Calculated properties

Task: estimate the TASK result for oxygen-vacancy–nitrogen complex near the interface of an amorphous Al2O3 film on amorphous In3GaZn2O8 (6.7 Å into the amorphous In3GaZn2O8 from interface 2) (remark: one site in one model; shallow levels aren't counted; includes a wider rearrangement of the stack).
Answer: preferred charge state for a Fermi level at the valence band top of amorphous In3GaZn2O8 4 e and stable defect charge for the Fermi level at the bottom of the conduction band of amorphous In3GaZn2O8 -1 e

Q: What does HISS give for Ge_In + H near the interface of amorphous HfO2 on amorphous In3GaZn2O8 (3.3 Å into the amorphous In3GaZn2O8 from interface 1) (remark: one site in one model; shallow levels aren't counted; its depth differs with its charge)?
A: The preferred charge state for a Fermi level at the valence band top of amorphous In3GaZn2O8 is 2 e and the stable defect charge for the Fermi level at the bottom of the conduction band of amorphous In3GaZn2O8 is 0.00 e.